First-principles data

NiAl3 (Cmcm)
functional: r2SCAN
unscreened plasma energy of the conduction electrons: 5.83 eV
minimum principal-axis bare plasma energy ħω_p,min: 5.01 eV
ħω of the lowest plasmon: 17.45 eV
quasi-static Q_LSPR (−ε1/ε2) at 633 nm: 0.36
solar absorptance of an opaque sample: 33 %
luminous transmittance T_lum for a 10 nm thin film: 18 %

Ti₃PdN (I4/mcm, no. 140)
functional: r2SCAN
unscreened plasma energy of the conduction electrons: 2.48 eV
minimum principal-axis bare plasma energy ħω_p,min: 1.95 eV
ħω of the lowest plasmon: 13.65 eV
solar absorptance of an opaque sample: 46 %
luminous transmittance T_lum for a 10 nm thin film: 25 %
energy width ΔE of the hyperbolic window: 0.00 eV